Computed values

| compound | space group | functional | r2SCAN-calculated gap including spin-orbit effects [eV] |
|---|---|---|---|
| Sr6CeO8 | Fm-3m | r2SCAN with spin–orbit coupling | 2.77 |
| PbTeO₄ | C2/c | r2SCAN with spin–orbit coupling | 2.38 |
| NaCaAlH6 | F-43m | r2SCAN with spin–orbit coupling | 2.74 |
| K₃NaHf₂Se₆ | C2/m | r2SCAN with spin–orbit coupling | 1.99 |